Computed values

- NiBi2F8, Hf substituting for Bi in a sheet, 1 in 6: HSE06 (remark: not the ground state; doubtful) calculated widest gap in the density of states around E_F 1.395 eV
- InGaSTe (P-3m1, trigonal), freestanding sheet, N = 3 layers: r²SCAN+D3(BJ) cleaving energy 0.29 J/m²
- CsRb2Ag3As2 (R-3m, rhombohedral), neutral As vacancy defect (VAs), 32 atoms per supercell: HSE06 (remark: doubtful) calculated widest gap in the density of states around E_F 1.363 eV, total magnetic moment per cell 0.252 μB, maximum spin magnetic moment on a single atom 0.007 μB
- SnBiSbTe4 (P2/m): SG4 CBM effective mass 0.11 m₀
- AuAsTe, (010)-oriented film, slab thickness of about 8 Å, indexed in the ordered cell, As atoms nearest the surface replaced with Sb: PBEsol electronic DOS in a window of about ±0.2 eV centered on the Fermi energy 0.389 states/eV per atom
- Ru2Co3NiAl6 (Pmmm, orthorhombic), Ga substitutional on Al (GaAl) (next to 6 Al, 4 Co, 2 Ni and 2 Ru), substituted fraction x = 1/12: PBEsol substitutional energy 0.54 eV
- TiWNi2Si2 (P21/m, monoclinic): GAM (remark: doubtful: it includes the strain energy of another functional's geometry) formation energy per atom -0.86 eV/atom
- Sr2IrGa2 (C2/m, monoclinic): PBEsol volume 24.8 A^3/atom
- monoclinic indium vanadate (C2/m, monoclinic), Al substitutional on In (Al_In) (site 1 of 2), substituted fraction x = 1/4: PBEsol calculated widest gap in the density of states around E_F 2.844 eV, calculated ε(lowest unoccupied) − ε(highest occupied) 2.844 eV
- Ba2OsBiO6 (R-3, rhombohedral), Cl substitutional on O (ClO), substituted fraction x = 1/18: r²SCAN+D3(BJ) (remark: not the ground state; doubtful: it includes the strain energy of another functional's geometry) substitutional energy 2.08 eV
- Pd3AgCu2 (P4/mmm, tetragonal): AM05 electronic DOS in a window of about ±0.4 eV centered on the Fermi energy 1.092 states/eV per atom
- CaTlI3 (P21/m), sheet, 1 layer: r²SCAN+rVV10 hole effective mass m_h* harmonically averaged over directions 0.819 m₀
- CaFeGaO4 (Cmcm, orthorhombic): N12 calculated widest gap in the density of states around E_F 1.092 eV, calculated ε(lowest unoccupied) − ε(highest occupied) 1.092 eV
- SrLa4Se5 (I4/mmm, tetragonal), (110) facet, t_film = 12.1 Å: BEEF-vdW calculated electronic band gap 0.00 eV
- HfPd9Bi2 (P4/mmm, tetragonal), neutral interstitial N atom (N_i), 24-atom host supercell, chemical potentials taken from the elemental phases: HSE06 (remark: doubtful: it includes the strain energy of another functional's geometry) defect formation energy 1.51 eV
- wurtzite-derived Mg2SbN3 (Cmc21, orthorhombic), (100) facet, t_film = 5.1 Å: SevenNet-0 (machine-learned potential) surface energy σ 1.22 J/m²